Calculated properties

amorphous ZrF4, reaction Zr* + F* + Si(CH3)3(OCH3)(g) → Zr(OCH3)* + SiF(CH3)3(g) at a top Zr atom (originally bonded to 6 F), 1.39 nm² cell
functional: rev-vdW-DF2//r2SCAN+rVV10
remark: not checked against measurements; one site of one small amorphous model
ΔE of ligand uptake: -0.49 eV

α-AlF$_{3}$(01$\bar{1}$2) at the hexacoordinated surface site, reaction AlI* + F* + SiI4(g) → AlI2* + SiFI3(g) at a top Al atom (originally bonded to 6 F), simulation cell with a 1.92 nm² cross-section parallel to the surface
functional: HSE06-D3(BJ)//r2SCAN+rVV10
remark: not checked against measurements; a state may be metastable
ΔE of ligand uptake: 0.49 eV

ScF$_{3}$(100), fivefold site, reaction ScI* + F* + SiI4(g) → ScI2* + SiFI3(g) at a top Sc atom (originally bonded to 5 F), simulation cell with a 1.62 nm² cross-section parallel to the surface
functional: RPBE//r2SCAN+rVV10
remark: not checked against measurements; a state may be metastable; includes a rearrangement of the surface
ΔE of ligand uptake: 0.36 eV

amorphous HfOF2, reaction HfBr3* + F* + HBr(g) → HfBr4* + HF(g) at a top Hf atom (originally bonded to 6 F), 1.39 nm² cell
functional: ωB97M-V//r2SCAN+rVV10
remark: not checked against measurements; a state may be metastable; one site of one small amorphous model
ΔE of ligand uptake: 0.57 eV

(100) face of β-ZrF$_{4}$, reaction Zr(CH3COO)* + F* + CH3COOH(g) → Zr(CH3COO)2* + HF(g) at a top Zr atom (originally bonded to 6 F), simulation cell with a 1.54 nm² cross-section parallel to the surface
functional: HSE06-D3(BJ)//r2SCAN+rVV10
remark: not checked against measurements
ΔE of ligand uptake: -0.39 eV

(111) face of β-PbF$_{2}$, reaction Pb(py)* + pyridine(g) → Pb(py)2* (py = pyridine) at a top Pb atom (originally bonded to 7 F), simulation cell with a 1.35 nm² cross-section parallel to the surface
functional: RPBE//r2SCAN+rVV10
remark: not checked against measurements; a state may be metastable; crowded by its periodic images
ΔE of ligand uptake: 1.34 eV

bare anatase TiO$_{2}$(101), reaction Ti(dmae)* + Hdmae(g) → Ti(dmae)2* + H* (on O) (dmae = 2-dimethylaminoethoxide) at a top Ti atom (originally bonded to 5 O), simulation cell with a 1.55 nm² cross-section parallel to the surface
functional: HSE06-D3(BJ)//r2SCAN+rVV10
remark: not checked against measurements; crowded by its periodic images
ΔE of ligand uptake: -1.52 eV

F-terminated m-ZrO$_{2}$($\bar{1}$11) (18.0 F nm⁻²), reaction Zr* + F* + C2H6(g) → Zr(C2H5)* + HF(g) at a top Zr atom (originally bonded to 6 F; already out on the surface, 6.4 Å from its lattice site), rebuilt surface, 1.33 nm² simulation cell
functional: RPBE//r2SCAN+rVV10
remark: not checked against measurements; includes a rearrangement of the surface; the surface has many rebuilt forms, and lower ones may exist; the surface is metastable, as it has a lower form
ΔE of ligand uptake: 4.47 eV